## Nb2CoPd9 in I4/mmm
r²SCAN results
shear modulus G: 81 GPa
Young's modulus (Y): 213 GPa

## Ni2In-type FeNiGe
r²SCAN results
net magnetic moment μ: 0.00 μ_B/atom

## Y2PtAs2 in Ibam
r²SCAN results
enthalpy of formation: -1.38 eV atom⁻¹

## Ca4ZrSi4O14·5H2O in P1, no. 1
r2SCAN+rVV10 results
crystal density: 2.96 g/cm3
decomposition energy ΔEd (compound minus competing phases): 39 meV atom⁻¹
cohesive energy (E_coh): 5.37 eV atom⁻¹

## Ir2Au3 in P4/nmm
r²SCAN results
net magnetic moment μ: 0.00 μ_B/atom

## ScGa3O6 in P21/m
r²SCAN results
net magnetic moment μ: 0.00 μ_B/atom

## Cr5Po2Te6 in P-3m1
r²SCAN results
enthalpy of formation: -0.38 eV atom⁻¹

## YTi2N2 in Immm, no. 71
r²SCAN results
V/N: 13.8 Å³ per atom